{"compound": "Hg2ZnPbS4", "space_group": "I-42m", "method": "DFT (LDA)", "remark": "doubtful: it includes the strain energy of another functional's geometry", "ΔH_mix relative to PbHg3S4 (I-42m) and PbZn3S4 (I-42m) [meV per atom]": -11.85}